Simulation summary

C2/m TaSb2(001) on P-4m2 AlInAs2(100) [zincblende (110)]; r2SCAN+rVV10; minimum interfacial distance 2.49 Å; interfacial dipole energy -0.93 eV
PtGe (011) [Pnma]/SnO2 (101) [P4_2/mnm] interface; r2SCAN+rVV10; minimum interfacial distance 1.82 Å; interfacial dipole energy -0.89 eV
Im-3m Fe(100) on Pca21 CoAsS(010); r2SCAN+rVV10; minimum interfacial distance 2.27 Å; interfacial dipole energy -1.09 eV
Pnnm Pd2B(010) on Pm-3m RbHgF3(110); r2SCAN+rVV10; minimum interfacial distance 1.39 Å; interfacial dipole energy -0.78 eV
Sn (110) [I4_1/amd]/Rb2O (111) [Fm-3m] interface; r2SCAN+rVV10; minimum interfacial distance 3.83 Å; interfacial dipole energy 2.90 eV
CoSi2 (111) [Fm-3m]/In2Ge2O7 (010) [C2/m] interface; r2SCAN+rVV10; minimum interfacial distance 1.71 Å; interfacial dipole energy 0.91 eV
Sb2Te (0001) [P-3m1]/KLuS2 (10-11) [R-3m] interface; r2SCAN+rVV10; minimum interfacial distance 3.22 Å; interfacial dipole energy 1.04 eV
P6/mmm ThIr5(10-10) on Pnma BaI2(001); r2SCAN+rVV10; minimum interfacial distance 2.74 Å; interfacial dipole energy 0.48 eV
V8N (100) [P4_2/mnm]/NdOCl (001) [P4/nmm] interface; r2SCAN+rVV10; minimum interfacial distance 2.41 Å; interfacial dipole energy 1.30 eV
Cmcm NbB(001) on P31c Si3N4(10-10); r2SCAN+rVV10; minimum interfacial distance 1.50 Å; interfacial dipole energy -2.96 eV
R-3c LaAlO3(01-12) on I41/amd TiO2(112); r2SCAN+rVV10; minimum interfacial distance 1.81 Å
CoPt (001) [P4/mmm]/InP (100) [F-43m] interface; r2SCAN+rVV10; minimum interfacial distance 2.31 Å; interfacial dipole energy -0.72 eV
Lu (0001) [P6_3/mmc]/SiC (110) [F-43m] interface; r2SCAN+rVV10; minimum interfacial distance 2.20 Å; interfacial dipole energy -1.87 eV
Ti2AlC (0001) [P6_3/mmc]/GaSe (0001) [P6_3/mmc] interface; r2SCAN+rVV10; minimum interfacial distance 2.40 Å; interfacial dipole energy -0.21 eV
Co2FeAl (100) [Fm-3m]/OsP2 (101) [Pnnm] interface; r2SCAN+rVV10; minimum interfacial distance 2.13 Å; interfacial dipole energy -0.57 eV
Sc2C (01-11) [P-3m1]/SrZnF4 (101) [I4_1/a] interface; r2SCAN+rVV10; minimum interfacial distance 2.03 Å; interfacial dipole energy 0.16 eV